HfTeO₅ (C2/c, No. 15) was studied in r²SCAN shifted to the HSE06 gap, where its n∞ equals 1.95, its electronic contribution to the dielectric constant equals 3.80, its refractive index at 589 nm equals 1.98, its long-wavelength refractive-index anisotropy equals 0.121, its birefringence at 589 nm equals 0.132 and its constringence equals 42.
Hf₂ON₂ (P2₁/c, No. 14) was studied in r²SCAN shifted to the HSE06 gap, where its n∞ equals 2.62, its electronic contribution to the dielectric constant equals 6.84, its refractive index at 589 nm equals 2.73, its long-wavelength refractive-index anisotropy equals 0.131, its birefringence at 589 nm equals 0.148 and its constringence equals 19.